Calculated properties

1. YMo2SiC (#63): DFT (r2SCAN) reflection dip wavelength λ_dip 470 nm, R_min at the reflectivity dip 46 %